First-principles data

r2SCAN on HSE06 geometries gives P on N's site next to interstitial Be in wurtzite GaN [P63mc] (charge +1, spin 1/2, about Cs symmetry, nucleus: Ga with 4 N at 1.93 to 1.94 Å, 4.57 Å from the atom with the most spin) (remark: this charge is never the stable one) a quadrupole coupling eQVzz/h of ⁶⁹Ga of -4.41 MHz and a net spin on the atom (in its Voronoi cell) of 0.008 electrons.

DD-PBE0 on HSE06 geometries predicts that a Zn-for-Ga substitution neighboring a Zr-for-Ga substitution in beta-Ga2O3 (charge +1, spin 1/2, on the Ga site with 4 O at a mean 1.84 Å and the Ga site with 6 O at a mean 2.00 Å, about C1 symmetry, nucleus: Ga with 4 O at 1.83 to 1.88 Å, 3.25 Å from the atom with the most spin) has a quadrupole coupling eQVzz/h of ⁶⁹Ga of 20.6 MHz and a net spin on the atom (in its Voronoi cell) of -0.003 electrons.